| crystal | symmetry | method | result |
|---|---|---|---|
| GdK3Te2O9 | P63/mmc, hexagonal | r²SCAN | saturation magnetization 0.36 T |
| Li2MgCr3S6O24 | P1, triclinic | r2SCAN+U | saturation magnetization 0.26 T |
| Fe2Ni7Zn2 | P-1 | r²SCAN | saturation magnetization 0.91 T; spin polarization at EF -47 % |
| RhEuSr2O6 | P21/c, monoclinic | r²SCAN | saturation magnetization 0.34 T; spin polarization at EF 100 % |
| RhCo3 | P63/mmc, hexagonal | r²SCAN | saturation magnetization 1.61 T; spin polarization at EF -63 % |
| PaRb6O6 | R-3, rhombohedral | r²SCAN | saturation magnetization 0.041 T; spin polarization at EF -100 % |
| EuNa3Br6 | R3, rhombohedral | r2SCAN+rVV10 | saturation magnetization 0.23 T |
| Ag2IrBa8 | C2/m, monoclinic | r2SCAN+rVV10 | saturation magnetization 0.018 T; spin polarization at EF 1 % |